{"compound": "bare Ru(0001) slab", "system": "Zr atom (bonded to 3 N and 5 C) of intact adsorbed ZrCp(NMe2)3, 0.99 nm⁻² coverage", "method": "r2SCAN ΔSCF on r2SCAN+rVV10 geometries", "remark": "not checked against measurements; less sure for a transition metal in a compound", "core-level Zr 3d5/2 binding-energy shift (relative to Zr bonded to 3 N and 5 C in gaseous ZrCp(NMe2)3, after adding the adsorbate-free surface's work function) [eV]": 0.08, "initial-state part of the Zr 3d5/2 shift (relative to Zr bonded to 3 N and 5 C in gaseous ZrCp(NMe2)3, after adding the adsorbate-free surface's work function) [eV]": 2.62, "final-state (screening) part of the Zr 3d5/2 shift (relative to Zr bonded to 3 N and 5 C in gaseous ZrCp(NMe2)3, after adding the adsorbate-free surface's work function) [eV]": -2.54}
{"compound": "clean (-111) face of ZrO2 in the monoclinic phase", "system": "surface Zr atom (bonded to 6 O, and to Cl of the adsorbate; 1.4 Å below the adsorbate-free surface's top heavy atom; one of 2 alike) beside reacted AlCl3 (split into AlCl2 (on O and Zr) and Cl (on Zr)), 0.75 nm⁻² coverage", "method": "r2SCAN ΔSCF on r2SCAN+rVV10 geometries", "remark": "its lab check passed, but had no case like this; other products may be lower; less sure for a transition metal in a compound", "Zr 3d5/2 binding energy shift relative to the substrate peak [eV]": 0.01, "initial-state term of ΔE_B(Zr 3d5/2) relative to the substrate line [eV]": -0.03, "final-state contribution to the Zr 3d5/2 core-level shift relative to the substrate peak [eV]": 0.04}
{"compound": "dried amorphous SiO2 surface with strained, exposed Si and a free OH density of 1.4 nm⁻²", "system": "Zr atom (in Cl3Zr; bonded to 3 Cl, and to O of the surface) of reacted ZrCl4 (split into Cl3Zr (on O) and Cl (on Si)), 0.69 nm⁻² coverage", "method": "PBEsol ΔSCF on r2SCAN+rVV10 geometries", "remark": "not checked against measurements; one small patch, and a learned potential made the glass; the surface is metastable, as it has a lower form; other products may be lower; less sure for a transition metal in a compound", "Zr 3d5/2 core-level shift with respect to Zr bound to 4 Cl atoms in gaseous ZrCl4 [eV]": -0.86}
{"compound": "hydroxylated α-Al2O3(0001) slab carrying 15.3 bridging OH groups per square nanometer of surface", "system": "Zr atom (bonded to 4 N, and to O of the surface) of intact adsorbed Zr(NMe2)4, 0.73 nm⁻² coverage", "method": "PBEsol ΔSCF on r2SCAN+rVV10 geometries", "remark": "not checked against measurements; less sure for a transition metal in a compound", "core-level Zr 3d5/2 binding-energy shift (relative to Zr bonded to 4 N in gaseous Zr(NMe2)4) [eV]": -0.43}